HfO2(001) (monoclinic, hydroxylated, 7.6 bridging OH/nm²), band of the bend of OH bonded to two Hf (the highest in wavenumber of 3 such; 2 modes per cell) at the reacting site before the step O-H* + SiMe3(NMe2) → O-SiMe3* + HNMe2, 1.1 nm² supercell by r²SCAN+rVV10 (remark: such values missed their lab check in r2SCAN+rVV10) → intensity-weighted centroid of the harmonic frequencies 1108 cm⁻¹, harmonic wavenumber with deuterium substituted for hydrogen 803 cm⁻¹
amorphous SiO2 with 4.1 Si-CH3 groups/nm², C atom (in a molecule with no bond to the surface; bonded to H and 2 N; C-N 1.32 to 1.34 Å) of intact adsorbed 1,2,4-triazole, adsorption density 0.69 nm⁻² by r²SCAN on r²SCAN+rVV10 geometries (remark: one small patch, and a learned potential made the glass) → ground-state Bader charge of C 1.08 e, Bader charge on C in the core-hole state, including the charge of the hole -0.21 e, increase in the adsorbate's Bader electron population with the core hole (an overestimate of the charge transfer) 0.10
dissociation of BF3 into BF2 and F in the gas phase by ωB97M-V//ωB97X-D3(BJ) (remark: not checked against measurements) → bond dissociation energy at 0 K 7.34 eV
gas-phase reaction InCl(OH)2 → In(OH)2 + Cl by CCSD(T)//PBE0-D3(BJ) (remark: not checked against measurements) → enthalpy of bond dissociation at 298 K 364.2 kJ/mol
gaseous Si(vinyl)Cl2, name: dichloro(vinyl)silicon by ωB97X-D3(BJ) → Si–C distance (center to ligand) 1.849 Å, Si–Cl distance (center to ligand) 2.052 Å, minimum bond angle θ(C–Si–Cl) 109 °, widest C–Si–Cl angle 110 °, angle subtended at Si by two Cl atoms 109 °
Ir cluster with 2 atoms on Cu(111), putative global minimum, unreacted with the surface by RPBE (remark: the same calculation in r2SCAN+rVV10 missed its lab check) → island binding energy per atom with respect to well-separated adatoms (> 0 if bound) 0.69 eV, reaction energy for cluster(N) → cluster(N−1) + isolated adatom, all adsorbed 1.38 eV, ΔE per atom relative to bulk metal 2.25 eV, average energy per atom needed to remove all atoms of the cluster from the surface to vacuum as free atoms 4.28 eV
zinc-blende GaAs (space group F-43m), N on As's site next to a vacancy of As, charge 0, spin 1/2, about C1 symmetry, nucleus: Ga with 4 As at 2.45 to 2.46 Å, 4.08 Å from the atom with the most spin by DD-PBE0 on HSE06 geometries (remark: this charge is never the stable one) → site spin magnetisation (Voronoi-cell integration) 0.021 electrons
Ir in place of one W atom in the top plane of the W(110) surface by r²SCAN+rVV10 on rescaled rev-vdW-DF2 geometries (remark: the same calculation in rev-vdW-DF2 missed its lab check on pure metals) → substitutional formation energy E_form (Ir supplied by solid iridium, W removed to solid tungsten) -0.59 eV, segregation energy relative to the equivalent site 4.4 Å below the surface (negative if this site is favored) -1.36 eV